DFT results

Q: What does first-order quasi-harmonic phonons in HSE06 (with r²SCAN's k-mesh correction) give for TiNb3O6 in #148?
A: The vibrationally corrected HSE06 volume V at T = 300 K is 13.03 A^3/atom and the proportion of the positive thermal expansion contribution cancelled by negative-Grüneisen phonons at 300 K in HSE06 is 1 %.

Q: What does DFT-r2SCAN give for the (201) surface of V2FeB2 in P4/mbm (remark: on (201), next to V)?
A: The r2SCAN activation energy for dissociation of adsorbed NH3 is 0.84 eV and the energy of the NH3 dissociation transition state with the r2SCAN functional is -0.33 eV.

Task: estimate the DFT-r2SCAN result for YTi4N5 in #166.
Answer: E_f -1.87 eV/atom

Task: estimate the r²SCAN+U with 0 eV on Fe and 0 eV on Ti result for the (1 1 0) surface plane of ferropseudobrookite (FeTi2O5) (on: cation, u: Fe 0 Ti 0).
Answer: ΔE_ads(NH3) at a metal/metalloid cation site -1.09 eV

Task: estimate the DFT-r2SCAN result for RhPtBeZn(2 1 0) surface in #216.
Answer: γ_surf 2.14 J/m2

Task: estimate the DFT-HSE06 result for Mg2Te3O8 in #15.
Answer: computed smallest valence-to-conduction band separation at the same k-point 4.86 eV and computed band gap with SOC 4.76 eV

Task: estimate the DFT-r2SCAN result for La5B2N6 in C2/m.
Answer: elongation of the Wulff shape 1.12, ECS flatness 1.022, Wulff area ratio A_{hkl}/A_total for the dominant form 26 %, mean specific surface energy of the Wulff polyhedron 1.08 J/m2, formation energy ΔEf for a 5 nm crystallite -1.398 eV/atom and sphericity of the Wulff shape 0.91

Task: estimate the DFT (LDA) result for Mg3Rh3Ga in #107.
Answer: density 7.30 g/cc and density of states at the Fermi level 0.27 per eV per atom

Q: What does DFT-HSE06 give for SrO2 in I4/mmm?
A: The computed band gap Eg is 4.68 eV.

Q: What does DFT-HSE06 give for SrSn2P2 in #166?
A: The computed smallest valence-to-conduction band separation at the same k-point is 0.22 eV and the computed band gap with SOC is 0.06 eV.

Q: What does DFT-r2SCAN give for TmCoSi in #129?
A: The shear modulus G is 70 GPa and the modulus of elasticity is 171 GPa.

Q: What does DFT-r2SCAN give for La2Ni3Ge in #166?
A: The computed band gap Eg is 0.00 eV.